Simulation summary

Task: estimate the HSE12 result for orthorhombic CdSiSbAs (I2_12_12_1) (remark: doubtful: it includes the strain energy of another functional's geometry).
Answer: mixing enthalpy with respect to I-42d CdSiAs2 and I-42d CdSiSb2 27.76 meV per atom